{"compound": "ordered Cs0.5K0.5Na0.5Li0.5Te", "space_group": "Pmm2", "method": "PET-OMAD-S+D3(BJ) (machine-learned potential)", "mixing energy relative to CsKNa2Te2 and CsKLi2Te2 in the P4mm structure [meV per atom]": 21.52}
{"compound": "ordered Hf0.5Ti0.5Te2", "space_group": "P2/m", "method": "r²SCAN+rVV10", "volume [Å3/atom]": 29.0}
{"compound": "Lu2N", "space_group": "P-3m1", "method": "HSE06", "enthalpy of formation [eV atom⁻¹]": -1.11}
{"compound": "Ga5N2Sb3", "space_group": "R3m", "method": "BEEF-vdW", "density of states within about 0.2 eV of the Fermi energy [states/eV per atom]": 0.184}
{"compound": "Zr6NiGa2", "space_group": "P-62m", "system": "at 6 GPa", "method": "HSE12s", "calculated VBM–CBM gap [eV]": 0.00}
{"compound": "NaHgSb", "space_group": "P4/nmm", "method": "PET-OMat-S (machine-learned potential)", "c44 [GPa]": 6.24, "Hill-averaged Poisson ratio": 0.371, "aggregate compressional wave velocity VP [km/s]": 2.178, "polycrystalline shear wave velocity [km/s]": 0.985, "elastic Debye temperature θD [K]": 108.0}
{"compound": "barium hexafluorotitanate (BaTiF6)", "space_group": "Fm-3m", "method": "LDA", "volume [Å3/atom]": 21.2}
{"compound": "ordered In0.4Ga0.6As0.8Sb0.2", "space_group": "Cm", "method": "r²SCAN", "volume [Å3/atom]": 26.1}